Calculated properties

Calculations on NaAgO in F-43m with DFT-r2SCAN (remark: doubtful) yield a wavenumber of the lowest-lying optical phonon at the Brillouin zone centre (negative if imaginary) of 138.3 cm⁻¹.

With WC, we obtain for spinel Al₂CdS₄ a harmonic mean of the directional hole effective masses of 0.647 m_0.

Calculations on awaruite (FeNi₃) with DFT-PBE yield a c44 of 131.5 GPa and a highest spin magnetic moment among all atomic sites of 2.911 Bohr magnetons. Experiment gives FeNi3 (Pm-3m) a C44 of 124 GPa (298 K) and an ordered moment of 2.97 μB (Cu3Au type, for Fe, ordered, neutron diffraction).

With DFT-PBE, we obtain for GeHfO4 in P-6m2 (remark: doubtful) a harmonic mean of the directional hole effective masses of 2.826 m_0.

Calculations on Ca₆FeO₁₂V₃ in R32 with PBE+U yield a heat of formation of -2.85 eV per atom.

Calculations on wurtzite BeTe with WC yield a theoretical Eg^dir of 2.754 eV. Measurements on BeTe (F-43m) find a smallest direct gap of 4.2 eV.

With SevenNet-l3i5 (machine-learned potential), we obtain for Ge₃N₈Si₃ in C2 (-1.2% (010) biaxial strain) an atomic volume of 10.5 Å³/atom.

With DFT-PBE, we obtain for BaCaLuAsO6 in P42/mmc (-1% biaxial strain in the (001) plane) an a-axis lattice constant of 5.653 Å, a length of lattice vector c of 8.096 Å, a D_calc of 6.717 g/cm³, a mean nearest-neighbor separation of 2.082 Å, a min. As–1NN distance of 1.856 Å and a maximum first-shell As–neighbour separation r_max of 1.877 Å.